Simulation summary

r2SCAN run on scandium aluminum nitride Sc3AlN4 [C2/m], neutral point defect V_{Sc} (site 2 of 3), 48-atom simulation cell finished: mean outward shift of the defect site's first shell of neighbours = 0.113 Å, largest shift of a host atom = 0.143 Å
r2SCAN run on W2MoSi6 [Fmmm], neutral Si-on-W antisite, 27-atom cell finished: mean outward shift of the defect site's first shell of neighbours = 0.030 Å, largest shift of a host atom = 0.185 Å
PBE run on TiO2(B) [C2/m], neutral O vacancy (site 2 of 4), 36-atom cell finished: mean outward shift of the defect site's first shell of neighbours = 0.072 Å, largest shift of a host atom = 0.220 Å
PBEsol run on In3P2As [P3m1], neutral point defect V_{As}, 24-atom simulation cell finished: mean outward shift of the defect site's first shell of neighbours = -0.192 Å, largest shift of a host atom = 0.339 Å
PBEsol run on Ge3Si3N8 [P-6], neutral point defect Si_{Ge}, 28-atom simulation cell finished: mean outward shift of the defect site's first shell of neighbours = -0.084 Å, largest shift of a host atom = 0.093 Å
rev-vdW-DF2 run on ReNCl4 [I4], neutral Cl vacancy, 24-atom cell finished: mean outward shift of the defect site's first shell of neighbours = 0.330 Å, largest shift of a host atom = 0.346 Å
PBE run on sodium bismuth sulfide [R-3m], neutral point defect V_{Na}, 28-atom simulation cell finished: mean outward shift of the defect site's first shell of neighbours = 0.092 Å, largest shift of a host atom = 0.113 Å
PBEsol run on Ga2PAs [R3m], neutral point defect Ga_{P} (site 2 of 2), 32-atom simulation cell finished: mean outward shift of the defect site's first shell of neighbours = 0.069 Å, largest shift of a host atom = 0.081 Å
PBEsol run on GeSi9 [I-4m2], neutral point defect V_{Ge}, 50-atom simulation cell finished: mean outward shift of the defect site's first shell of neighbours = -0.405 Å, largest shift of a host atom = 0.494 Å
PBEsol run on GaAl2N3 [P3m1], neutral Ga-on-Al antisite (site 1 of 2), 24-atom cell finished: mean outward shift of the defect site's first shell of neighbours = 0.044 Å, largest shift of a host atom = 0.047 Å
PBEsol run on magnesium tin antimonide MgSnSb2 [R3m], neutral point defect V_{Mg}, 28-atom simulation cell finished: mean outward shift of the defect site's first shell of neighbours = -0.552 Å, largest shift of a host atom = 0.669 Å
PBE+D3(BJ) run on zirconium molybdenum sulfide ZrMoS4 [P-6m2], neutral point defect S_{Mo}, 24-atom simulation cell finished: mean outward shift of the defect site's first shell of neighbours = 0.080 Å, largest shift of a host atom = 0.143 Å
PBE+D3(BJ) run on Ga4Se3S [P3m1], neutral point defect V_{S}, 32-atom simulation cell finished: mean outward shift of the defect site's first shell of neighbours = -0.161 Å, largest shift of a host atom = 0.161 Å
PBE+D3(BJ) run on In3GaTe2Se2 [P3m1], neutral point defect V_{Te} (site 1 of 2), 32-atom simulation cell finished: mean outward shift of the defect site's first shell of neighbours = -0.359 Å, largest shift of a host atom = 0.385 Å
PBE run on Ti2N2O [Cmc2_1], neutral point defect V_{N}, 30-atom simulation cell finished: mean outward shift of the defect site's first shell of neighbours = -0.019 Å, largest shift of a host atom = 0.154 Å
PBEsol run on Mg2AsBr [R3m], neutral As vacancy, 28-atom cell finished: mean outward shift of the defect site's first shell of neighbours = -0.105 Å, largest shift of a host atom = 0.884 Å